Simulation summary

Task: estimate the r2SCAN+rVV10 result for the band of the rock of CH3 bonded to Si (the highest in wavenumber of 3 such; 2 modes per cell) at the reacting site after the step O-H* + SiMe3(OMe) → O-SiMe2(OMe)* + CH4 on α-cristobalite SiO2(101) with 4.9 single silanols per nm² (1.6 nm² cell) (remark: not checked against measurements; the product may have lower forms).
Answer: infrared intensity per cell for polarization perpendicular to the surface 21 km/mol

Task: estimate the r2SCAN+rVV10 result for the band of the antisymmetric Ge-H stretch of GeH3 bonded to Ge (2 modes per cell) at the reacting site after the step Ge2H6(g) → GeH3* + GeH3* (at two bonded surface atoms (bare Ge and bare Ge)) on (110)-oriented silicon with hydrogen surface termination outside the reaction site (cell area 1.3 nm²) (remark: not checked against measurements; the product may have lower forms).
Answer: infrared intensity per cell for polarization perpendicular to the surface 1.4 km/mol

Q: What does r2SCAN+rVV10 give for the band of the twist of NH2 bonded to two Si (mixed with the Mo-N stretch of N bonded to Mo and Si; Si-N stretch of N bonded to Mo and Si; one mode per cell) at the reacting site after the step N-MoF5* + N2H4 → N-MoF4(NHNH2)* + HF (earlier: MoF6 binds at N-H and loses F as HF; one surface proton had also moved) on β-Si3N4(0001) covered with NH2 (6.0 nm⁻²) and NH (6.0 nm⁻²) (cell area 1.5 nm²) (remark: not checked against measurements; the product may have lower forms)?
A: The infrared intensity per cell for polarization perpendicular to the surface is 48 km/mol.

Q: What does rev-vdW-DF2 give for the band of the bend of OH bonded to two Hf (the 2nd highest in wavenumber of 3 such; one mode per cell) at the reacting site after the step O-H* + HfCl4 → O-HfCl3* + HCl on HfO2(-111) (monoclinic, hydroxylated, terminal OH 2.3/nm², bridging OH 2.3/nm²) (cell area 1.3 nm²) (remark: not checked against measurements; the product may have lower forms)?
A: The infrared intensity per cell for polarization perpendicular to the surface is 14 km/mol.

Q: What does DFT-PBEsol give for the band of the Ru-O stretch of O bonded to Ru (one mode per cell) at the reacting site after the step RuO4 → RuO3* + O* on clean Ru(0001) surface (cell area 1.0 nm²) (remark: not checked against measurements; the product may have lower forms)?
A: The infrared intensity per cell for polarization perpendicular to the surface is 68 km/mol.